Computed values

compound & space group & method & result \\
\hline
Cs$_3$K$_3$TeS$_2$Se$_3$ & R3, No. 146 & PET-MAD-S 1.6 (machine-learned potential) & elastic stiffness constant C$_{44}$ 8.93 GPa; highest zone-center phonon frequency of the computed cell 376.6 cm⁻¹; Poisson's ratio (Voigt–Reuss–Hill average) 0.278; aggregate compressional wave velocity V$_P$ 2.759 km s⁻¹; shear sound speed (polycrystalline) 1.531 km s⁻¹; Θ$_D$ (elastic) 148.3 K \\
LiSr$_2$AgP$_2$ & P$\bar{6}$m2, No. 187 & MACE-MPA-0 (machine-learned potential) & elastic stiffness constant C$_{44}$ 29.39 GPa; Poisson's ratio (Voigt–Reuss–Hill average) 0.247; aggregate compressional wave velocity V$_P$ 4.726 km s⁻¹; shear sound speed (polycrystalline) 2.741 km s⁻¹; Θ$_D$ (elastic) 318.2 K \\